DFT results

| Compound | Symmetry | System | Theory | Result |
|---|---|---|---|---|
| CuIn3P2Te2 | Cmm2 | - | DFT-r2SCAN | calculated bandgap energy 0.43 eV |
| Al15BiAg16Se8S24 | P1 | - | DFT-HSE06 | E_f -0.82 eV/atom |
| Bi2S3 | Pnma | P_i center | r²SCAN+rVV10, against HSE06's band edges | donor ionization energy ΔED from the conduction band edge 0.47 eV; defect acceptor level above the valence band edge 1.51 eV |
| Tl4As2S5 | Cm | - | DFT-HSE06 | calculated Eg^dir 1.92 eV |